Q: What does PBE+D3(BJ) give for tetragonal Bi₂Te (P4/nmm)?
A: The density ρ is 10.09 g/cc, the mean nearest-neighbour (NN) spacing is 3.232 Å, the unit-cell parameter a is 3.919 Å, the c is 11.70 Å and the average distance from the Bi site to its 4 nearest neighbors is 3.252 Å.

Task: estimate the PBEsol result for monoclinic TiZrO₄ (Pc).
Answer: density ρ 5.180 g/cc, mean nearest-neighbour (NN) spacing 1.912 Å, unit-cell parameter a 4.951 Å, b-axis length 4.956 Å, c 5.341 Å and interaxial angle β in the conventional cell 96.43 deg
Measurements on TiZrO4 (orthorhombic, Pbcn) find a density of 5.06 g/cm³.

Q: What does PBE give for orthorhombic indium borate (Pmmn)?
A: The density ρ is 5.012 g/cc, the mean nearest-neighbour (NN) spacing is 1.503 Å, the unit-cell parameter a is 3.545 Å, the b-axis length is 5.211 Å, the c is 6.228 Å and the average distance from the In site to its 12 nearest neighbors is 2.652 Å.

Task: estimate the PBE result for orthorhombic AuAgCd₂Pb₂ (F222).
Answer: density ρ 10.69 g/cc, mean nearest-neighbour (NN) spacing 2.982 Å, unit-cell parameter a 5.650 Å, b-axis length 10.14 Å, c 10.24 Å and average distance from the Ag site to its 10 nearest neighbors 3.013 Å